Computed values

reaction Mo((CH3)3CN)2(CH3)Cl* + H* → Mo((CH3)3CN)2Cl* + CH4* on Mo(110) by optB88-vdW//rev-vdW-DF2 (remark: this method puts whole depositions too far uphill; a ligand is bound by another atom than usual) => energy of reaction with all species adsorbed separately 0.35 eV
formation of HCl* and Pt* from PtCl* and H* on the Si-terminated (011) surface of PtSi (lattice constants b < a < c) by r²SCAN+rVV10//rev-vdW-DF2 (remark: this method puts whole depositions too far uphill) => energy of reaction with all species adsorbed separately 1.88 eV
the reaction AlH(N(CH3)3)* → Al(N(CH3)3)* + H* on Al-terminated γ-TiAl(110) by rev-vdW-DF2 (remark: this method puts whole depositions too far uphill) => energy of reaction with all species adsorbed separately -0.35 eV
elementary step SiCl₂N(CH₃)₂* + * → SiClN(CH₃)₂* + Cl* on TaSi₂(101̄2) with Si termination by optB88-vdW//rev-vdW-DF2 (remark: not checked against measurements) => energy of reaction with all species adsorbed separately -0.09 eV
the reaction Ti(CH2)Cl3* → TiCl3* + CH2* on Si-terminated C54-TiSi2(111) by RPBE//rev-vdW-DF2 (remark: this method puts whole depositions too far uphill) => energy of reaction with all species adsorbed separately -0.13 eV
OH-terminated amorphous SiO₂ (4.1 OH/nm²), reaction O-SiH2(NEt2)* → O-SiH2(NHEt)* + CH2=CH2 (alkene elimination; following O-H* + SiH2(NEt2)2 → O-SiH2(NEt2)* + HNEt2; the grafted Si is bonded to one O of the surface), in-plane supercell area 1.45 nm² by HSE06-D3(BJ)//r²SCAN+rVV10 (remark: not checked against measurements; one patch of a glass that a learned potential made) => ΔE to the non-interacting products (reaction energy) 1.10 eV, energy change of reaction to the separated products at the most favorable site identified 0.99 eV, surface reaction energy excluding product desorption 0.94 eV, ΔE_des of the gaseous product 0.16 eV
(2×2)-O/Ru(0001) with 1/4 ML of O at hcp sites, reaction Ru(tmm)(CO)3 → C7H5O3Ru* + H* (by C-H scission, on the surface's metal atoms; Ru(tmm)(CO)3 = tricarbonyl(trimethylenemethane)ruthenium), in-plane cell area 1.01 nm² by rev-vdW-DF2//r²SCAN+rVV10 (remark: not checked against measurements) => ΔE, separated reactants → adsorbed products, annealed surface -2.05 eV
surface reaction CH₃CH(CH₂)NC(CH₃)O_ads → CH₃CH(CH)NC(CH₃)O_ads + H_ads on single-crystal Co(0001) by r²SCAN+rVV10//rev-vdW-DF2 (remark: not checked against measurements) => energy of reaction with all species adsorbed separately 0.00 eV
wurtzite-structure (B4) CoO(0001) with 5.7 bridging OH per nm², standing in for the native oxide of cobalt, reaction [C2H3O2]* + Ru(tmm)(CO)3 → [C2H3O2]Ru(tmm)(CO)2* + CO (Ru(tmm)(CO)3 = tricarbonyl(trimethylenemethane)ruthenium) at a full inhibitor layer of acetic acid (bound by AcOH + OH* → C2H3O2* + H2O; 5.7 per nm²), less one molecule per cell,, in-plane cell area 1.40 nm² by HSE06-D3(BJ)//r²SCAN+rVV10 (remark: not checked against measurements) => reaction energy from the separated reactants to the adsorbed products 1.34 eV, ΔE, separated reactants → separated products 1.65 eV
the reaction CH3C* → CH3* + C* on Al-terminated θ-CuAl2(001) by r²SCAN+rVV10//rev-vdW-DF2 (remark: not checked against measurements) => energy of reaction with all species adsorbed separately 0.74 eV
elementary step cyclo[CH(SiI)CHCHCHCH]_ads → cyclo[CH(Si)CHCHCHCH]_ads + I_ads at the Si-terminated NbSi₂(101̄2) surface by RPBE//rev-vdW-DF2 (remark: not checked against measurements) => energy of reaction with all species adsorbed separately -0.81 eV
dissociation of adsorbed AlCl into adsorbed Al and Cl on Rh(211) by r²SCAN+rVV10//rev-vdW-DF2 (remark: this method puts whole depositions too far uphill; the slab's lower magnetic state isn't used) => energy of reaction with all species adsorbed separately -0.07 eV